Calculated properties

amorphous InGaZnO4, Zn atom (neighbours O at 1.94, 1.94, 2.12, 2.16 and 2.49 Å; nearest metal Zn at 2.89 Å; 4.74 Å from the defect) at an O vacancy (charge +1; the missing O was bonded to 1 In, 1 Ga and 2 Zn; nearest metals Ga at 1.9 Å, Zn at 2.2 Å, Zn at 2.3 Å, In at 2.5 Å and Zn at 3.3 Å) / HSE06 on r²SCAN geometries (remark: a learned potential made the glass; it may ionize in a larger cell; this form is never the stable one in HSE06) / spin-up minus spin-down s-electron count in the atomic PAW sphere: 0.006 electrons / p contribution to the atom's net spin in its projector augmented-wave (PAW) sphere: 0.004 electrons / n_d↑ − n_d↓ in the atom's PAW sphere: 0.001 electrons